* non-crystalline InGaZnO4, O atom (bonded to 2 In, 1 Ga and 1 Zn; 3.39 Å from the defect) at interstitial H (charge -1; as a hydroxyl; nearest metals Zn at 2.5 Å, Ga at 2.6 Å, Ga at 2.6 Å, Zn at 2.7 Å and In at 3.0 Å): HSE06 on r²SCAN geometries (remark: such values missed their lab check; a learned potential made the glass; it may ionize in a larger cell; metals trap two of the electrons, and in HSE06 such forms are almost never as stable as charge +1; includes a lasting rearrangement of the glass; the sign means little, as η is near 1) quadrupole coupling C_Q of ¹⁷O 3.42 MHz